r2SCAN+rVV10 gives tetragonal Ti4CoHg3 [#123] (on the lattice of Ti4CoZn3) a D(E) averaged from about 0.2 eV below to about 0.2 eV above EF of 1.081 states/eV per atom. GGA-PBEsol predicts that Ti5Ta4Cu [P4/mmm] has a D(E) averaged from about 0.2 eV below to about 0.2 eV above EF of 1.676 states/eV per atom. LDA predicts that tetragonal TiNi2Zn [#123] has a D(E) averaged from about 0.2 eV below to about 0.2 eV above EF of 0.856 states/eV per atom and a Fermi velocity averaged over the Fermi surface of 2.792 10⁵ m/s. r²SCAN gives cubic WSi [#198] (+3% uniaxial strain along [111]) a D(E) averaged from about 0.2 eV below to about 0.2 eV above EF of 0.560 states/eV per atom, an E(ε) − E(0) of 13.69 meV atom⁻¹ and a stress along the uniaxial loading direction (positive for tension) of 10.12 GPa. WC predicts that cubic ZrCo5 [#216] has a D(E) averaged from about 0.2 eV below to about 0.2 eV above EF of 1.265 states/eV per atom, a near-EF spin polarization of -71.38 % and a maximum local spin moment of 1.612 Bohr magnetons. HSE predicts that Sc2PtCu2 [I4/mmm] (-2.4% uniaxial strain along [110], other dimensions held) has a D(E) averaged from about 0.2 eV below to about 0.2 eV above EF of 0.335 states/eV per atom. v2-sregTM gives Ca2LaInSi [I4mm] (-1.5% biaxial strain in the (001) plane, other dimensions held) a D(E) averaged from about 0.2 eV below to about 0.2 eV above EF of 0.979 states/eV per atom. r²SCAN predicts that tetragonal Mg3Ag2P2S [#123] (at 4 GPa) has a D(E) averaged from about 0.2 eV below to about 0.2 eV above EF of 0.356 states/eV per atom.